DFT results

Task: estimate the OFR2 result for Au2Hf in I4/mmm.
Answer: volume 18.0 Å³ per atom

Q: What does DFT-HSE06 give for BaSr2Ti2O7 in I4/mmm?
A: The volume is 13.2 Å³ per atom.